DFT results

PBEsol gives CaTi2O5 (space group No. 2) (remark: doubtful) an electron effective mass of 1.32 electron masses.

HSE06 gives Si at the Ge position in SrMg6Ge2 (space group No. 123) (on 1 of 8 sublattice sites) a substitution energy of 0.37 eV.

PBEsol+DMFT gives Fe3CoPt4(1 1 0) (space group No. 123) (d_slab = 3.8 Å) a calculated band gap of 0.00 eV.

LDA gives Ba2CN2Br2 (space group No. 12) (remark: doubtful: it includes the strain energy of another functional's geometry) a formation energy of -1.68 eV per atom.

DD-r²SCANH gives germanium nitride (space group No. 141) a calculated widest gap near the Fermi level of 3.698 eV and a calculated gap between filled and empty levels of 3.698 eV.

r²SCAN+rVV10 gives P substituting for As in Ca2AlGeAs (space group P-1) (1 in 6) a substitution energy of 0.02 eV.

r²SCAN+rVV10 predicts that GaAlBAs3(0 1 0) (space group No. 8) (d_slab = 5.6 Å) has an electron affinity of 4.97 eV.

r2SCAN gives Fe6CoPt2Ni(1 1 0) (space group No. 99) (d_slab = 3.8 Å) a mean distance to the nearest neighbour of 2.447 Å, a distance between the film's outermost nuclei of 2.263 Å and a shortest distance between two atoms of 2.379 Å.